Cs4PdAu2H12 (P4/mmm) by r2SCAN+rVV10 → calculated density 4.91 g/cm3, signed distance to the hull of all other phases (positive above) 1 meV/atom, cohesive energy per atom 2.55 eV atom⁻¹
ThCBr (No. 12) by r2SCAN+rVV10 → formation energy -1.25 eV atom⁻¹
Cs2P2Se6 (No. 71) by r2SCAN+rVV10 → calculated density 4.13 g/cm3, signed distance to the hull of all other phases (positive above) -5 meV/atom, cohesive energy per atom 3.16 eV atom⁻¹
Li2GeTe2 (No. 31), start: r²SCAN by GW (G0W0@r2SCAN) → theoretical energy gap 1.32 eV
SrSmO(BO3) (R32) by DFT (PBEsol) → average volume per atom 13.7 Å3/atom
NaBiF4 (P4/mmm) by DFT (PBE) (remark: without LO-TO splitting) → highest-frequency Γ mode without LO–TO splitting 360 cm^-1
RbGeBr3 (No. 33) by r2SCAN+rVV10 → formation energy -1.19 eV atom⁻¹
Cd4AsSe2Cl (Pm) by hybrid DFT (HSE06) → theoretical energy gap 0.69 eV
CuBe3 (No. 139) by anisotropic Eliashberg theory in r2SCAN → anisotropic Eliashberg T_c (r2SCAN) 0.3 K
Hg2MoO4 (No. 13) by r2SCAN+U+rVV10 → formation energy -1.23 eV atom⁻¹
CaI2·H2O (Imm2) by DFT (r2SCAN) → formation energy -1.43 eV atom⁻¹
LiCu2Si (No. 225) by PBE, from the Fermi surface → average Drude plasma frequency 7.58 eV
BaMg2NiH8 (No. 164) by DFT (PBEsol) → magnetic moment 0.00 μB per atom
cubic Cs2CuSbCl6 by hybrid DFT (HSE06) → theoretical E_g (direct) 2.83 eV
Cs3YSb2O6 (No. 164) by the Bethe-Salpeter equation (on r2SCAN's bands) → total oscillator strength per unit volume of the lowest-energy bright exciton 1.84 per nm³, energy of the lowest singlet exciton relative to the lowest triplet 640.9 meV, oscillator strength f of the lowest-energy bright exciton, maximized over light polarization 2.8 per nm³, Bethe-Salpeter binding energy E_b of the first singlet exciton 0.685 eV, E(first bright exciton) − E(S_1) 0.000 meV, energy difference ΔE between the first non-dark singlet state and the lowest singlet state 0.000 meV
Nb5Pd4P4 (No. 87) by DFT (r2SCAN) → calculated density 8.62 g/cm3, signed distance to the hull of all other phases (positive above) 18 meV/atom, cohesive energy per atom 5.60 eV atom⁻¹, N(E_F) 0.41 per eV per atom